{"formula": "monoclinic hafnium(IV) oxide", "sg": "P21/c", "case": "iron at an interstitial site (Fe_i), net spin moment: 3 μB for charge +3, 4 μB for charge +2", "xc": "HSE06 + one-dimensional multiphonon theory", "remark": "a lower electronic state was found; the host also self-traps holes; the repulsion is overstated; such values missed their lab check badly, and real capture can be far faster", "direct MPE hole capture cross section at 300 K (initial charge +2) [cm²]": 2.4e-20, "direct MPE hole capture cross section at 150 K (initial charge +2) [cm²]": 5.1e-22, "direct MPE hole capture cross section at 450 K (initial charge +2) [cm²]": 1.5e-19, "direct multiphonon rate coefficient for hole capture at T = 300 K into the defect with initial charge q = +2 [cm³/s]": 1.6e-13, "activation energy of the hole capture cross section near 300 K for charge state +2 [eV]": 0.13}
{"formula": "zircon (ZrSiO4)", "case": "zirconium vacancy (VZr), net spin moment: 1 μB for charge -1, 0 μB for charge -2", "xc": "r2SCAN + one-dimensional multiphonon theory with HSE06 coupling", "remark": "one charge is never the lowest (negative U); from an extrapolated curve; near or past the s-wave limit, so it only shows fast capture; such values missed their lab check badly, and real capture can be far faster", "direct MPE hole capture cross section at 300 K (initial charge -2) [cm²]": 2e-12}
{"formula": "indium gallium zinc oxide", "sg": "P2/m", "case": "zinc–vacancy defect pair (ZnGa–VGa), no cation disorder, net spin moment per supercell 1 μB in charge state -1 and 0 μB in charge state -2", "xc": "DD-r2SCAN + one-dimensional multiphonon theory with HSE06 coupling", "remark": "one charge is never the lowest (negative U); the spin is unsure; the pair isn't bound at some charges; one vibration describes it poorly; from an extrapolated curve; other routes probably dominate; such values missed their lab check badly, and real capture can be far faster", "direct MPE hole capture cross section at 300 K (initial charge -2) [cm²]": 2.6e-17}
{"formula": "diamond cubic Si", "sg": "Fd-3m", "case": "Zn on Si's site next to interstitial Cr, net spin 3 μB at charge +1 and 4 μB at charge 0", "xc": "HSE06 + one-dimensional multiphonon theory", "remark": "other routes probably dominate; depends on where the coupling is taken; such values missed their lab check badly, and real capture can be far faster", "direct MPE hole capture cross section at 300 K (initial charge 0) [cm²]": 7.9e-19, "direct MPE hole capture cross section at 150 K (initial charge 0) [cm²]": 6.6e-20, "direct MPE hole capture cross section at 450 K (initial charge 0) [cm²]": 3.8e-18, "direct multiphonon rate coefficient for hole capture at T = 300 K into the defect with initial charge q = 0 [cm³/s]": 1.2e-11, "activation energy of the hole capture cross section near 300 K for charge state 0 [eV]": 0.10}
{"formula": "disilicon dinitride oxide", "sg": "Cmc21", "case": "substitutional fluorine impurity at the oxygen site (FO), spin-polarized, total moment 1 μB at charge state 0 and 0 μB at charge state -1, not the lowest-energy structure but a metastable one at charge state -1", "xc": "r2SCAN + one-dimensional multiphonon theory with HSE06 coupling", "remark": "one charge is never the lowest (negative U); such values missed their lab check badly, and real capture can be far faster", "electron capture cross-section σ_n at 300 K via direct multiphonon emission, defect charge q = 0 before capture [cm²]": 4e-14}
{"formula": "zinc-blende GaSb", "sg": "F-43m", "case": "vanadium (V, which isn't a vacancy) on Ga's site, net spin 2 μB at charge 0 and 3 μB at charge -1", "xc": "HSE06 + one-dimensional multiphonon theory", "remark": "from an extrapolated curve; such values missed their lab check badly, and real capture can be far faster", "electron capture cross-section σ_n at 300 K via direct multiphonon emission, defect charge q = 0 before capture [cm²]": 5e-16, "electron capture cross-section σ_n at 150 K via direct multiphonon emission, defect charge q = 0 before capture [cm²]": 3.1e-16, "electron capture cross-section σ_n at 450 K via direct multiphonon emission, defect charge q = 0 before capture [cm²]": 5.1e-16, "electron capture coefficient C_n at 300 K by direct multiphonon capture, initial charge state 0 [cm³/s]": 3.1e-08, "E_σ for electron capture near 300 K, initial charge state q = 0 [eV]": 0.01}
{"formula": "rutile titanium(IV) oxide", "case": "substitutional osmium impurity at the titanium site (OsTi), net spin moment: 3 μB for charge +1, 2 μB for charge 0", "xc": "r2SCAN + one-dimensional multiphonon theory with HSE06 coupling", "remark": "depends on the cell's size; the host also self-traps holes; other routes probably dominate; such values missed their lab check badly, and real capture can be far faster", "direct MPE hole capture cross section at 300 K (initial charge 0) [cm²]": 6.4e-23}
{"formula": "wurtzite GaN", "sg": "P63mc", "case": "Al on Ga's site next to a vacancy of N, net spin 1 μB at charge +2 and 0 μB at charge +1", "xc": "r2SCAN + one-dimensional multiphonon theory with HSE06 coupling", "remark": "one charge is never the lowest (negative U); the pair isn't bound at some charges; one charge would lose its carrier to a band; other routes probably dominate; such values missed their lab check badly, and real capture can be far faster", "electron capture cross-section σ_n at 300 K via direct multiphonon emission, defect charge q = +2 before capture [cm²]": 1.1e-19}
{"formula": "bixbyite yttrium sesquioxide", "case": "substitutional nitrogen impurity at the oxygen site (NO), net spin moment: 0 μB for charge +1, 1 μB for charge 0", "xc": "DD-r2SCAN + one-dimensional multiphonon theory with HSE06 coupling", "remark": "one charge is never the lowest (negative U); the spin is unsure; a lower electronic state was found; the carrier changes its orbital on the way; one vibration describes it poorly; the host also self-traps holes; such values missed their lab check badly, and real capture can be far faster", "direct MPE hole capture cross section at 300 K (initial charge 0) [cm²]": 9.6e-15}
{"formula": "corundum (aluminum(III) oxide)", "case": "substitutional mercury impurity at the aluminum site (HgAl), net spin moment: 0 μB for charge -1, 1 μB for charge -2", "xc": "HISS + one-dimensional multiphonon theory with HSE06 coupling", "remark": "such values missed their lab check badly, and real capture can be far faster", "electron capture cross-section σ_n at 300 K via direct multiphonon emission, defect charge q = -1 before capture [cm²]": 1.5e-15}
{"formula": "bixbyite In2O3", "sg": "Ia-3", "case": "Te on O's site, net spin 1 μB at charge +1 and 0 μB at charge 0", "xc": "DD-r2SCAN + one-dimensional multiphonon theory with HSE06 coupling", "remark": "one charge is never the lowest (negative U); the host also self-traps holes; from an extrapolated curve; depends on where the coupling is taken; such values missed their lab check badly, and real capture can be far faster", "direct MPE hole capture cross section at 300 K (initial charge 0) [cm²]": 2.8e-23}
{"formula": "sphalerite-type cadmium(II) telluride", "case": "substitutional antimony impurity at the cadmium site (SbCd), net spin moment: 1 μB for charge +2, 0 μB for charge +1", "xc": "HISS + one-dimensional multiphonon theory with HSE06 coupling", "remark": "other routes probably dominate; such values missed their lab check badly, and real capture can be far faster", "direct MPE hole capture cross section at 300 K (initial charge +1) [cm²]": 2.3e-19}
{"formula": "4H-carborundum", "case": "silicon–hydrogen defect pair (Si_C–H_i), hexagonal C site, spin moment 1 μB in charge state 0 and 0 μB in charge state -1, metastable in charge state -1", "xc": "DD-r2SCAN + one-dimensional multiphonon theory with HSE06 coupling", "remark": "one charge is never the lowest (negative U); such values missed their lab check badly, and real capture can be far faster", "electron capture cross-section σ_n at 300 K via direct multiphonon emission, defect charge q = 0 before capture [cm²]": 2e-16}
{"formula": "cassiterite (tin(IV) oxide)", "case": "substitutional yttrium impurity at the tin site (YSn), net spin moment: 1 μB for charge 0, 0 μB for charge -1", "xc": "HISS + one-dimensional multiphonon theory with HSE06 coupling", "remark": "from an extrapolated curve; near or past the s-wave limit, so it only shows fast capture; such values missed their lab check badly, and real capture can be far faster", "direct MPE hole capture cross section at 300 K (initial charge -1) [cm²]": 1.4e-12}
{"formula": "tetragonal strontium titanium trioxide", "sg": "I4/mcm", "case": "substitutional manganese impurity at the titanium site (MnTi), net spin moment: 4 μB for charge -1, 5 μB for charge -2", "xc": "HSE06 + one-dimensional multiphonon theory", "remark": "depends on the cell's size; may include a distortion of the host itself; such values missed their lab check badly, and real capture can be far faster", "electron capture cross-section σ_n at 300 K via direct multiphonon emission, defect charge q = -1 before capture [cm²]": 1.2e-17, "electron capture cross-section σ_n at 150 K via direct multiphonon emission, defect charge q = -1 before capture [cm²]": 5.1e-18, "electron capture cross-section σ_n at 450 K via direct multiphonon emission, defect charge q = -1 before capture [cm²]": 1.9e-17, "electron capture coefficient C_n at 300 K by direct multiphonon capture, initial charge state -1 [cm³/s]": 1.4e-10, "E_σ for electron capture near 300 K, initial charge state q = -1 [eV]": 0.03}
{"formula": "hafnium zirconate", "sg": "Pc", "case": "substitutional lanthanum impurity at the zirconium site (LaZr), net spin moment: 2 μB for charge +1, 1 μB for charge 0", "xc": "r2SCAN + one-dimensional multiphonon theory with HSE06 coupling", "remark": "the same atoms are lower as another defect; one charge would lose its carrier to a band; the host also self-traps holes; from an extrapolated curve; such values missed their lab check badly, and real capture can be far faster", "direct MPE hole capture cross section at 300 K (initial charge 0) [cm²]": 6.2e-18}
{"formula": "zinc blende SiGe", "sg": "F-43m", "case": "gallium–hydrogen defect pair (Ga_Si–H_i), ordered-alloy cell, spin magnetization 1 μB with defect charge -1 and 0 μB with defect charge -2, defect charge -1 taken in a metastable atomic arrangement", "xc": "HISS + one-dimensional multiphonon theory with HSE06 coupling", "remark": "one charge is never the lowest (negative U); the pair isn't bound at some charges; other routes probably dominate; such values missed their lab check badly, and real capture can be far faster", "electron capture cross-section σ_n at 300 K via direct multiphonon emission, defect charge q = -1 before capture [cm²]": 2.8e-18}
{"formula": "wurtzite zinc monoxide", "case": "substitutional lead impurity at the zinc site (PbZn), net spin moment: 1 μB for charge +1, 0 μB for charge 0", "xc": "DD-r2SCAN + one-dimensional multiphonon theory with HSE06 coupling", "remark": "other routes probably dominate; depends on where the coupling is taken; such values missed their lab check badly, and real capture can be far faster", "direct MPE hole capture cross section at 300 K (initial charge 0) [cm²]": 1.9e-21}
{"formula": "alpha-quartz SiO2", "sg": "P3221", "case": "Mg on Si's site next to a vacancy of O, net spin 0 μB at charge 0 and 1 μB at charge -1, in a metastable form at charge 0", "xc": "r2SCAN + one-dimensional multiphonon theory with HSE06 coupling", "remark": "it has rearranged away from the named sites; the carrier changes its orbital on the way; one vibration describes it poorly; from an extrapolated curve; near or past the s-wave limit, so it only shows fast capture; depends on where the coupling is taken; such values missed their lab check badly, and real capture can be far faster", "electron capture cross-section σ_n at 300 K via direct multiphonon emission, defect charge q = 0 before capture [cm²]": 9.5e-14}
{"formula": "wurtzite aluminium nitride", "case": "substitutional oxygen impurity at the nitrogen site (ON), net spin moment: 1 μB for charge 0, 0 μB for charge -1", "xc": "HISS + one-dimensional multiphonon theory with HSE06 coupling", "remark": "one charge is never the lowest (negative U); one vibration describes it poorly; such values missed their lab check badly, and real capture can be far faster", "electron capture cross-section σ_n at 300 K via direct multiphonon emission, defect charge q = 0 before capture [cm²]": 6.6e-15}
{"formula": "monoclinic gallium sesquioxide", "case": "magnesium–vacancy defect pair (MgGa–VGa), Ga sites with 4 O ligands, mean bond length 1.84 Å, and 6 O ligands, mean bond length 2.00 Å, net spin moment 2 μB when the charge is -2 and 1 μB when it is -3, metastable geometry at charge -3", "xc": "HISS + one-dimensional multiphonon theory with HSE06 coupling", "remark": "the pair isn't bound at some charges; its two charges lie on unlike sites; such values missed their lab check badly, and real capture can be far faster", "electron capture cross-section σ_n at 300 K via direct multiphonon emission, defect charge q = -2 before capture [cm²]": 7.1e-20}
{"formula": "zinc blende boron nitride", "case": "boron on the nitrogen site (BN), net spin moment: 1 μB for charge +1, 2 μB for charge 0", "xc": "HSE06 + one-dimensional multiphonon theory", "remark": "the spin is unsure; from an extrapolated curve; other routes probably dominate; such values missed their lab check badly, and real capture can be far faster", "electron capture cross-section σ_n at 300 K via direct multiphonon emission, defect charge q = +1 before capture [cm²]": 9.1e-24, "electron capture cross-section σ_n at 150 K via direct multiphonon emission, defect charge q = +1 before capture [cm²]": 1e-23, "electron capture cross-section σ_n at 450 K via direct multiphonon emission, defect charge q = +1 before capture [cm²]": 2.2e-23, "electron capture coefficient C_n at 300 K by direct multiphonon capture, initial charge state +1 [cm³/s]": 1.7e-16, "E_σ for electron capture near 300 K, initial charge state q = +1 [eV]": 0.03}
{"formula": "monoclinic zirconium(IV) oxide", "case": "carbon at an interstitial site (C_i), spin-polarized, total moment 1 μB at charge state -3 and 0 μB at charge state -4, not the lowest-energy structure but a metastable one at charge state -3", "xc": "r2SCAN + one-dimensional multiphonon theory with HSE06 coupling", "remark": "one charge is never the lowest (negative U); the same atoms are lower as another defect; the repulsion is overstated; depends on where the coupling is taken; such values missed their lab check badly, and real capture can be far faster", "electron capture cross-section σ_n at 300 K via direct multiphonon emission, defect charge q = -3 before capture [cm²]": 1.8e-19}
{"formula": "zinc blende gallium monophosphide", "case": "substitutional manganese impurity at the gallium site (MnGa), net spin moment: 4 μB for charge 0, 5 μB for charge -1", "xc": "HISS + one-dimensional multiphonon theory with HSE06 coupling", "remark": "from an extrapolated curve; other routes probably dominate; such values missed their lab check badly, and real capture can be far faster", "direct MPE hole capture cross section at 300 K (initial charge -1) [cm²]": 5.6e-14}
{"formula": "cubic scandium sesquioxide", "case": "substitutional nitrogen impurity at the oxygen site (NO), spin-polarized, total moment 1 μB at charge state +4 and 2 μB at charge state +3, not the lowest-energy structure but a metastable one at charge state +3", "xc": "HSE06 + one-dimensional multiphonon theory", "remark": "it has rearranged away from the named sites; one charge is never the lowest (negative U); a lower electronic state was found; from an extrapolated curve; other routes probably dominate; such values missed their lab check badly, and real capture can be far faster", "electron capture cross-section σ_n at 300 K via direct multiphonon emission, defect charge q = +4 before capture [cm²]": 4.1e-17, "electron capture cross-section σ_n at 150 K via direct multiphonon emission, defect charge q = +4 before capture [cm²]": 2.4e-17, "electron capture cross-section σ_n at 450 K via direct multiphonon emission, defect charge q = +4 before capture [cm²]": 1e-16, "electron capture coefficient C_n at 300 K by direct multiphonon capture, initial charge state +4 [cm³/s]": 4.6e-10, "E_σ for electron capture near 300 K, initial charge state q = +4 [eV]": 0.05}
{"formula": "hexagonal La2O3", "sg": "P-3m1", "case": "Sn on La's site, net spin 1 μB at charge -2 and 0 μB at charge -3", "xc": "DD-r2SCAN + one-dimensional multiphonon theory with HSE06 coupling", "remark": "one charge is never the lowest (negative U); the same atoms are lower as another defect; such values missed their lab check badly, and real capture can be far faster", "electron capture cross-section σ_n at 300 K via direct multiphonon emission, defect charge q = -2 before capture [cm²]": 1.8e-17}
{"formula": "rutile germanium(IV) oxide", "case": "substitutional vanadium impurity at the germanium site, net spin moment: 0 μB for charge +1, 1 μB for charge 0", "xc": "HISS + one-dimensional multiphonon theory with HSE06 coupling", "remark": "other routes probably dominate; such values missed their lab check badly, and real capture can be far faster", "direct MPE hole capture cross section at 300 K (initial charge 0) [cm²]": 5.2e-20}
{"formula": "rhombohedral lanthanum aluminium oxide", "case": "substitutional scandium impurity at the aluminum site (ScAl), net spin moment: 1 μB for charge +1, 0 μB for charge 0", "xc": "HISS + one-dimensional multiphonon theory with HSE06 coupling", "remark": "from an extrapolated curve; such values missed their lab check badly, and real capture can be far faster", "direct MPE hole capture cross section at 300 K (initial charge 0) [cm²]": 1.2e-16}
{"formula": "β-trisilicon tetranitride", "sg": "P63/m", "case": "phosphorus–vacancy defect pair (PSi–VN), N site with Si coordination number 3 and average bond distance 1.74 Å, supercell moment 1 μB for charge -1, 0 μB for charge -2", "xc": "HISS + one-dimensional multiphonon theory with HSE06 coupling", "remark": "one charge is never the lowest (negative U); the carrier changes its orbital on the way; such values missed their lab check badly, and real capture can be far faster", "electron capture cross-section σ_n at 300 K via direct multiphonon emission, defect charge q = -1 before capture [cm²]": 7.8e-17}
{"formula": "periclase (magnesium monoxide)", "case": "substitutional rhodium impurity at the magnesium site (RhMg), net spin moment: 0 μB for charge +1, 1 μB for charge 0", "xc": "HSE06 + one-dimensional multiphonon theory", "remark": "from an extrapolated curve; other routes probably dominate; depends on where the coupling is taken; such values missed their lab check badly, and real capture can be far faster", "electron capture cross-section σ_n at 300 K via direct multiphonon emission, defect charge q = +1 before capture [cm²]": 1.9e-15, "electron capture cross-section σ_n at 150 K via direct multiphonon emission, defect charge q = +1 before capture [cm²]": 2.8e-15, "electron capture cross-section σ_n at 450 K via direct multiphonon emission, defect charge q = +1 before capture [cm²]": 2e-15, "electron capture coefficient C_n at 300 K by direct multiphonon capture, initial charge state +1 [cm³/s]": 3.7e-08, "E_σ for electron capture near 300 K, initial charge state q = +1 [eV]": 0.00}
{"formula": "zinc-blende InP", "sg": "F-43m", "case": "Pt on In's site, net spin 2 μB at charge +1 and 3 μB at charge 0", "xc": "r2SCAN + one-dimensional multiphonon theory with HSE06 coupling", "remark": "the spin is unsure; from an extrapolated curve; such values missed their lab check badly, and real capture can be far faster", "direct MPE hole capture cross section at 300 K (initial charge 0) [cm²]": 1.4e-14}
{"formula": "zinc-blende GaAs", "sg": "F-43m", "case": "Na on Ga's site, net spin 1 μB at charge -1 and 0 μB at charge -2", "xc": "DD-r2SCAN + one-dimensional multiphonon theory with HSE06 coupling", "remark": "from an extrapolated curve; such values missed their lab check badly, and real capture can be far faster", "direct MPE hole capture cross section at 300 K (initial charge -2) [cm²]": 3.6e-15}